Computed values

crystal & system & method & remark & highest harmonic wavenumber of H [cm-1] & Bader charge of H [e] \\
\hline
a-In-Si-O (In:Si = 5:1) containing an H_i defect & charge -1, with H bonded to In at 1.69 Å, and 2.80 Å from the nearest O & r2SCAN & a learned potential made the glass; this method's wavenumbers just missed their lab check & 1881 & -0.25 \\